Crystal & Symmetry & Case & Theory & Remark & Result \\
\hline
orthorhombic Ba$_2$La$_2$O$_5$ & No. 62 & - & r²SCAN & - & depth of the in-gap state of the self-trapped hole 1.14 eV; STH binding energy 0.43 eV \\
orthorhombic Ti$_2$ZnN (130) surface & No. 63 & - & r²SCAN & - & specific surface energy 2.04 J m⁻² \\
trigonal ordered Mg$_{0.125}$Cd$_{0.875}$O & No. 156 & Bi incorporated on the Mg sublattice & the study of a defect in HSE06 (in r²SCAN's lattice) & - & deepest defect level from the nearest band edge (HSE06) 0.39 eV \\
BaPd3Cu2 & P6/mmm & pair: Cu Pd & PET-MAD, in a cluster expansion on structures that the potential relaxed and DFT didn't & or higher & onset temperature of the fully disordered phase (ML-potential cluster expansion) 4000 K \\
orthorhombic La$_3$Ni$_3$Zn & No. 63 & - & r²SCAN+rVV10 & - & elongation of the equilibrium crystal habit 1.2; particle flatness (Wulff model) 1.01; Wulff area fraction of the main facet family 19.2 %; average surface energy γ$_{avg}$ of the Wulff particle 1.13 J m⁻²; formation energy E$_f$ of 5 nm NPs -0.114 eV per atom; Wulff shape sphericity Ψ 0.95 \\
gamma-InSe & R3m & - & r²SCAN+rVV10 & - & net magnetic moment μ 0.00 μ_B/atom \\
rhombohedral La$_2$Mg$_2$Sb$_3$ & No. 166 & - & r²SCAN+rVV10 & - & average surface energy γ$_{avg}$ of the Wulff particle 0.68 J m⁻²; particle flatness (Wulff model) 1.142; elongation of the equilibrium crystal habit 1; formation energy E$_f$ of 5 nm NPs -0.897 eV per atom \\
tetragonal TlNi$_2$Se$_2$ & No. 139 & - & a learned potential, on slabs that it relaxed and DFT didn't & - & ⟨γ⟩_Wulff (MLIP-relaxed slabs, not DFT-relaxed) 0.48 J m⁻²; area fraction of the dominant facet family in the Wulff shape (MLIP-relaxed slabs, no DFT relaxation) 54 %; Wulff shape flatness (MLIP-relaxed slabs, no DFT relaxation) 1.52; elongation of the Wulff polyhedron based on surface slabs relaxed by a machine-learned force field instead of DFT 1; Wulff shape sphericity (MLIP-relaxed slabs, no DFT relaxation) 0.90 \\